{"compound": "RuVN", "space_group": "P3m1, No. 156", "method": "r2SCAN+rVV10", "density [g/cm³]": 8.74, "atomisation energy per atom [eV per atom]": 6.19, "density of states at the Fermi level [per eV per atom]": 0.552}
{"compound": "cubic perovskite SrMnO3", "method": "r2SCAN+U", "density [g/cm³]": 5.78, "formation energy ΔEcp relative to the most competing phases [meV atom⁻¹]": 40}
{"compound": "Zr3Cu4Ge4", "space_group": "Immm", "method": "r²SCAN", "density [g/cm³]": 7.86, "formation energy ΔEcp relative to the most competing phases [meV atom⁻¹]": 11, "atomisation energy per atom [eV per atom]": 4.90, "density of states at the Fermi level [per eV per atom]": 0.44}
{"compound": "Be2SiO4", "space_group": "I-42d, No. 122", "method": "r²SCAN", "density [g/cm³]": 3.22, "formation energy ΔEcp relative to the most competing phases [meV atom⁻¹]": 75, "atomisation energy per atom [eV per atom]": 6.31, "experiment": "Be2SiO4 (phenacite, R-3): density = 2.96 g/cm³ (from X-ray cell)"}
{"compound": "ZnGeWO6", "space_group": "P312, No. 149", "method": "r2SCAN+rVV10", "density [g/cm³]": 7.77, "formation energy ΔEcp relative to the most competing phases [meV atom⁻¹]": 110, "atomisation energy per atom [eV per atom]": 5.45}
{"compound": "ScIrBi", "space_group": "I4mm", "method": "r2SCAN+rVV10", "density [g/cm³]": 11.16, "formation energy ΔEcp relative to the most competing phases [meV atom⁻¹]": 140, "atomisation energy per atom [eV per atom]": 5.38, "density of states at the Fermi level [per eV per atom]": 0.26}
{"compound": "V3AlH", "space_group": "Pm-3m", "method": "r2SCAN+rVV10", "density [g/cm³]": 5.34, "atomisation energy per atom [eV per atom]": 4.43, "density of states at the Fermi level [per eV per atom]": 0.80}
{"compound": "YbPtZn", "space_group": "Pnma, No. 62", "method": "r²SCAN", "density [g/cm³]": 12.57, "formation energy ΔEcp relative to the most competing phases [meV atom⁻¹]": -59, "atomisation energy per atom [eV per atom]": 4.04, "density of states at the Fermi level [per eV per atom]": 0.65}